Calculated properties

a 6-atom Mo cluster on a free monolayer of MoS2, with one top S in 16 missing (lowest form found, unreacted with the surface) was studied in r2SCAN+rVV10 (remark: this method missed its lab check; the program warned about an electronic state), where its energy per atom relative to the bulk metal equals 2.20 eV and its binding energy per atom against free atoms (positive if bound) equals 3.79 eV.
Within r2SCAN+rVV10//rev-vdW-DF2, a COD overlayer on Ir(111) (1.03 nm² cell, cod: 1,5-cyclooctadiene) (remark: not checked against measurements) is found to have a mean adsorption energy per adsorbate (negative if bound) (1.0 per nm²) of -2.54 eV, a mean adsorption energy per adsorbate (negative if bound) (1.9 per nm²) of -2.22 eV, a mean adsorption energy per adsorbate (negative if bound) (2.9 per nm²) of -2.08 eV and a mean adsorption energy per adsorbate (negative if bound) (3.9 per nm²) of -1.78 eV.
H2O2-mediated Ga–O bond scission in the Ga2O3 model cluster Ga(OH)2(H2O)-OGa(OH)2(H2O) in water without cleavage of the etchant's O–O bond (3 further explicit waters, etchant at 1 mol/L, a path on which the metal first binds the new group) was studied in ωB97M-V/SMD//B3LYP-D4 (remark: this method missed its lab check; the metal has fewer neighbors than in many solids, so may react far more easily than its film; the metal may hold too few waters; ωB97M-V's barriers on metals are below measured ones; forms with a further bridge, which can be much lower, were left out), where its Gibbs energy barrier at 25 °C (largest rise from the reactants or any minimum reached first) equals 34.3 kJ/mol and its log10 of the Eyring rate per bond in s⁻¹ (25 °C, 1 mol/L of etchant) equals 6.8.
the gas-phase dissociative ionization e⁻ + SiF3(OEt) → SiF2(OEt)⁺ + F + 2 e⁻ was studied in ωB97M-V//ωB97X-D3(BJ) (remark: not checked against measurements), where its thermochemical threshold energy at 0 K equals 14.64 eV.
Within LAK on r2SCAN geometries, a Zn atom (bonded to 4 O; 3.28 Å from the defect) at interstitial H (charge -1; as a hydroxyl; nearest metals Ga at 2.4 Å, In at 2.5 Å, In at 2.8 Å, In at 3.2 Å and Zn at 3.3 Å) in melt-quenched amorphous InGaZnO4 (quench rate 3 K/ps) (remark: such values missed their lab check; a learned potential made the glass; it may ionize in a larger cell; metals trap two of the electrons, and in HSE06 such forms are almost never as stable as charge +1; includes a lasting rearrangement of the glass) is found to have a quadrupole coupling C_Q of ⁶⁷Zn of -26.8 MHz.
A P–H defect pair (P(Si)–H(i)) in β-silicon nitride (charge -1, spin 1/2, about C1 symmetry, nucleus: P with 2 N at 1.74 to 1.76 Å, part of the defect and with the most spin) was studied in PBEsol on HSE06 geometries (remark: this charge is never the stable one; the isotropic part lacks core polarization; in a test radical the isotropic part was over 25% off the all-electron value), where its isotropic ³¹P hyperfine coupling a equals 220 MHz and its axial ³¹P hyperfine coupling b (A∥ = a + 2b) equals 247 MHz.
Substitutional Si (Mo site) at the mixed-character 1/2⟨111⟩ dislocation with 71° between line and Burgers vector in molybdenum (space group Im-3m) (Burgers vector 1/2⟨111⟩, line along ⟨111⟩, glide plane (110), one defect per 8.1 Å of line) was studied in RPBE on PBEsol geometries (remark: the same calculation in r2SCAN missed its lab check in other metals), where its binding energy to the dislocation (positive if they attract) equals 1.03 eV.
The etch step *NiF + *F → NiF2(g) (the Ni is an adatom, and takes F from the terrace) on NiAl(110) surface carrying 9.7 F atoms per nm² on its terrace (0.92 nm² cell) was studied in rev-vdW-DF2//r2SCAN+rVV10 (remark: not checked against measurements; its electronic state is in doubt; other bonds change too; the open-shell product is less sure), where its desorption energy of the gaseous product equals 3.73 eV.
Within r2SCAN, a Ga atom (neighbours O at 1.81, 1.81, 1.84 and 1.92 Å; nearest metal Zn at 2.90 Å; 3.27 Å from the defect) at an O vacancy (charge +1; the missing O was bonded to 1 Ga and 2 Zn; nearest metals Ga at 1.6 Å, Zn at 1.6 Å, Zn at 2.5 Å, Ga at 3.3 Å and Ga at 3.3 Å) in amorphous Ga-Zn oxide (Ga:Zn = 1:1) (remark: not checked against measurements; a learned potential made the glass; this method's Ga and In couplings were 30 to 70% too small in two measured radicals; the isotropic part lacks core polarization; this form is never the stable one in HSE06) is found to have an isotropic ⁶⁹Ga hyperfine coupling of 33.4 MHz, a principal ⁶⁹Ga hyperfine value (smallest in size) of 30.4 MHz, a principal ⁶⁹Ga hyperfine value (middle in size) of 31.1 MHz and a principal ⁶⁹Ga hyperfine value (largest in size) of 38.8 MHz.
Within RPBE//rev-vdW-DF2, CH3Cl* on the Si-terminated RhSi(011) surface (MnP structure type, axes b < a < c) (remark: the same calculation in rev-vdW-DF2 missed its lab check) is found to have an adsorption energy (negative if bound) of 0.07 eV and a formation energy (against CH4(g), HCl(g) and H2(g)) of 1.01 eV.
Within PBEsol, a surface Al vacancy on Al-terminated Al8Mo3(201) (C2/m phase) (top atoms shifted to the lowest form found in the cut's own cell, cell with β = 101°) (remark: the same calculation in r2SCAN missed its lab check on pure metals' adatoms; its lowest form is 3 × Al vacancy plus 2 × Al adatom; a lower form of the defect may exist; may depend on the cell's size; may not be converged with the cell's size; this form of the face wouldn't be stable in equilibrium) is found to have a migration barrier (along [0-10]) of 0.61 eV, a migration barrier counted from the lowest metastable state on its path (along [0-10]) of 0.51 eV and a saddle-point energy relative to the unreconstructed defect (along [0-10]) of 0.38 eV.
Within r2SCAN+rVV10, Hf(NMe2)4 adsorbed on hydroxylated monoclinic HfO2(-111), with 2.3 terminal OH and 2.3 bridging OH per nm² (coverage 0.76 per nm², reacted: split into HfC6H18N3 (on Hf and O) and C2H7N (with H from the surface, unbound), 1 Hf-N bond opened) (remark: not checked against measurements; other products may be lower) is found to have a reactive adsorption energy from the gas (negative if exothermic) of -4.08 eV.
an isolated pair of neutral Te and Hg atoms (lowest electronic state found, classical scattering by the repulsive part of the potential, by centre-of-mass energy) was studied in scalar-relativistic r2SCAN (remark: not checked against measurements), where its momentum-transfer cross section (at 100 eV) equals 5.85 Å², its momentum-transfer cross section (at 300 eV) equals 3.91 Å², its momentum-transfer cross section (at 1000 eV) equals 2.29 Å² and its momentum-transfer cross section (at 3000 eV) equals 1.28 Å².
Within r2SCAN with HSE06 band edges, S on O's site in B-Ta2O5 (space group C2/c) (on the 4e site with 2 Ta neighbours at a mean 1.91 Å, in the growth that favours it most, with chemical potentials relative to the elements of -0.18 eV for S and -3.04 eV for O) (remark: an unsure finite-size correction; not checked against measurements) is found to have a formation energy with Fermi level at valence band top (charge +6) of -11.23 eV.
Within HSE06 ΔSCF on r2SCAN geometries, an O atom (neighbours In at 2.07 Å (which has 6 O), In at 2.08 Å (5 O), In at 2.19 Å (3 O); 3.32 Å from the defect) at an O vacancy holding one H (charge -1; as H on metal; the missing O was bonded to 3 In; nearest metals In at 1.4 Å, In at 2.1 Å, In at 2.3 Å, Zn at 2.9 Å and Zn at 3.3 Å) in amorphous indium gallium zinc oxide with an atomic ratio of In:Ga:Zn = 4:2:3 (remark: not checked against measurements; a learned potential made the glass; it may ionize in a larger cell; metals trap two of the electrons, and in HSE06 such forms are almost never as stable as charge +1; without the cell's charged background, about 0.2 eV higher per unit of positive charge) is found to have a core-level O 1s binding-energy shift (relative to its element's mean in the defect-free film) of -0.89 eV.
Within r2SCAN-D4/SMD//B3LYP-D4 with no outer waters, the aqueous half-reaction [SbF2(OH)4]⁻ + 2 H⁺ + 2 e⁻ ⇌ [SbF2(OH)2]⁻ + 2 H2O (remark: the same calculation in ωB97M-V/SMD missed its lab check; the method's mean absolute error on like measurements is 0.26 V) is found to have a standard reduction potential vs SHE of 0.41 V.
Within RPBE ΔSCF on r2SCAN+rVV10 geometries, a Cu atom (in C5H7CuO2; bonded to O, and to 3 Ru of the surface) of the adsorbed product of the step Cu(acac)2 → Cu(acac)* + acac* on bare Ru(0001) (coverage 0.99 per nm²) (remark: not checked against measurements; the product may have lower forms; less sure for a transition metal in a compound) is found to have a core-level Cu 2p3/2 binding-energy shift (relative to Cu bonded to 2 O and 2 C in gaseous Cu(hfac)(vtms), after adding the adsorbate-free surface's work function) of -2.57 eV.
Interstitial Zn in diamond-cubic Ge (space group Fd-3m) (net spin 0 μB at charge +2 and 1 μB at charge +1) was studied in DD-r2SCAN, where its transition level above valence band (+2/+1) equals 0.01 eV and its transition level below conduction band (+2/+1) equals 0.70 eV.
trifluoroacetylacetone (enol) adsorbed on bare anatase TiO2(101) (coverage 0.86 per nm², intact) was studied in RPBE-D3//r2SCAN+rVV10 (remark: not checked against measurements), where its adsorption energy (negative if bound) equals -0.96 eV.
β-Ga2O3:Ta (C2/m) with [Ta] = 1.6×10²¹ cm⁻³ (4.17% of the Ga sites) (periodic array of neutral dopants, site beside 6 O, at the undoped r2SCAN lattice, no spin-orbit coupling) was studied in HSE06 on r2SCAN geometries (remark: not checked against measurements), where its Fermi level above the conduction band edge equals 1.370 eV.
Within transition-state theory on HSE06-D3(BJ)//r2SCAN+rVV10, the reaction O-[C4H13NSi]* + HfCl4 → O-HfCl3* + [C4H13NSi]Cl at a full inhibitor layer of bis(dimethylamino)dimethylsilane (bound by SiMe2(NMe2)2 + 2 H* → SiC4H13N* + C2H7N; 2.0 per nm²), less one molecule per cell, on amorphous WO3 slab with a surface OH density of 4.1 per nm², modeling the native oxide on tungsten (1.46 nm² cell, gas at 10 Pa) (remark: not checked against measurements; an upper limit; assumes that the by-product leaves freely; one patch of a glass that a learned potential made; the final products' energy is unknown; the product isn't quite the equation's; with estimated vibrations) is found to have a log10 of the net rate per site in s⁻¹, ignoring competing reactions (150 °C) of -25.3, a log10 of the net rate per site in s⁻¹, ignoring competing reactions (250 °C) of -17.9 and a log10 of the net rate per site in s⁻¹, ignoring competing reactions (350 °C) of -12.9.
the electron-impact fragmentation of PO2(OH) gas into the cation PO(OH)⁺ and the atomic anion O⁻ was studied in CCSD(T)//ωB97X-D3(BJ) (remark: not checked against measurements), where its thermochemical threshold energy at 0 K equals 14.50 eV.
The initial uptake of tetrakis(tert-butoxo)hafnium with no inhibitor on clean Cu(111) compared with amorphous HfO2 with an OH density of 6.7 nm⁻² (precursor at 10 Pa) was studied in transition-state theory on rev-vdW-DF2//r2SCAN+rVV10 (no better than guessing on published processes) (remark: this method missed its lab check on sticking probabilities; first steps on ideal surfaces, not a film's selectivity; one patch of a glass that a learned potential made; this approach missed its lab check on selectivity), where its log10 of the uptake rate on Cu(111) over that on HfO2 (150 °C) equals -5.1.
a free-standing (110) film of 10 cation layers cut from zinc blende (F-43m) AlN (indexed on a 4.4 × 4.4 × 4.4 Å cell, 2×2 cell, with 3 HF taken up on each face per 54 Å² cell) was studied in r2SCAN+rVV10 (remark: not checked against measurements), where its mean bond length in cation layer 1 (counted from the surface, mean of both faces) equals 1.803 Å, its mean bond length in cation layer 2 (counted from the surface, mean of both faces) equals 1.884 Å, its mean bond length in cation layer 3 (counted from the surface, mean of both faces) equals 1.891 Å, its mean bond length in cation layer 4 (counted from the surface, mean of both faces) equals 1.889 Å and its mean bond length in cation layer 5 (counted from the surface, mean of both faces) equals 1.889 Å.
Within RPBE//r2SCAN+rVV10, the reaction Al(HCOO)* + F* + HCOOH(g) → Al(HCOO)2* + HF(g) at a top Al atom (originally bonded to 5 F) on α-AlF3(01-12) at the pentacoordinated surface site (1.92 nm² cell) (remark: not checked against measurements; a state may be metastable) is found to have a reaction energy of the ligand's uptake of 0.88 eV.
Within RPBE, a single Ti adatom on Ta(110) (remark: the same calculation in r2SCAN+rVV10 missed its lab check on barriers; functionals disagree on its spin) is found to have a hopping diffusion barrier in the easiest direction of 0.246 eV.
Within HSE06 on r2SCAN geometries, an O atom (bonded to 3 In at 2.06 to 2.08 Å) in amorphous indium gallium zinc oxide with an atomic ratio of In:Ga:Zn = 5:1:3 (defect-free, quenched sample 3) (remark: such values missed their lab check; a learned potential made the glass) is found to have a quadrupole coupling C_Q of ¹⁷O of 5.01 MHz.
Within rev-vdW-DF2//r2SCAN+rVV10, surface-hydroxylated bixbyite In2O3(111) (3.4 × 10¹⁴ bridging OH/cm²) after HCl uptake of 4.5 × 10¹⁴ cm⁻² (1.78 nm² cell) (remark: a rebuilt layer, which a real surface needn't reach) is found to have a shift of the vacuum level from the unmodified surface (against the potential deep in the slab) of 1.99 eV.
gaseous W(CO)5(NCMe) (NCMe: acetonitrile) was studied in PBE0-D3(BJ), where its dipole moment equals 8.28 D, its HOMO energy equals -6.14 eV, its calculated HOMO-LUMO gap equals 4.55 eV, its zero-point energy equals 233.6 kJ/mol, its standard entropy at 298 K equals 531 J/(mol K) and its harmonic wavenumber of the strongest infrared band equals 2056 cm-1.
Within r2SCAN with HSE06 band edges, a substitutional H impurity at the O site (H(O)) in cubic scandium oxide (remark: the host's gap may be too narrow; the carriers probably lie mostly on the host's atoms; this method missed its lab check) is found to have a transition level above valence band (+1/0) of 4.91 eV, a transition level below conduction band (+1/0) of 0.78 eV, a transition level above valence band (0/-1) of 5.21 eV and a transition level below conduction band (0/-1) of 0.49 eV.
gaseous SiHCl3 (10 Pa in 100 Pa of N2) was studied in unimolecular rate theory on ωB97M-V//PBE0-D3(BJ) (remark: this method missed its lab check on main-group rates), where its log10 of the total one-step unimolecular decomposition rate in s⁻¹ (100 °C) equals -26.6, its log10 of the total one-step unimolecular decomposition rate in s⁻¹ (200 °C) equals -18.0, its log10 of the total one-step unimolecular decomposition rate in s⁻¹ (300 °C) equals -12.5, its log10 of the total one-step unimolecular decomposition rate in s⁻¹ (400 °C) equals -8.6 and its temperature at which the total one-step unimolecular decomposition rate reaches 0.01 s⁻¹ equals 715 °C.
Within RPBE-D3//r2SCAN+rVV10, AlMe2(OiPr) adsorbed on a free monolayer of h-BN (coverage 0.74 per nm², intact) (remark: not checked against measurements; counts from the monomer, though the vapour can be largely dimers) is found to have an adsorption energy (negative if bound) of -0.47 eV.